gaseous [(Al(NMe2)3)2]⁺, doublet, rearranged, cation of: tris(dimethylamido)aluminium dimer | ωB97X-D3(BJ) | Al–Al distance 2.746 angstrom | shortest aluminum–nitrogen distance 1.775 angstrom
gaseous Al2Me6⁺, doublet, cation of: trimethylaluminium dimer | ωB97X-D3(BJ) | Al–Al distance 2.578 angstrom | shortest aluminum–carbon distance 1.929 angstrom